Calculated properties

An interstitial Mg atom in inverse spinel SnZn2O4 (Imma, #74) was studied in the study of a defect (r²SCAN, against HSE06's band edges), where its defect formation energy (DFE) with E_F at the center of the band gap, under defect-favoring growth conditions equals -0.10 eV and its energy to form the interstitial from its elemental reservoir at a mid-gap Fermi level equals -3.33 eV.
Within the study of a defect (r²SCAN+rVV10, against HSE06's band edges), an interstitial Cu atom in Sc2TeS2 (Immm, #71) is found to have a defect formation energy (DFE) with E_F at the center of the band gap, under defect-favoring growth conditions of 0.00 eV and an energy to form the interstitial from its elemental reservoir at a mid-gap Fermi level of 0.00 eV.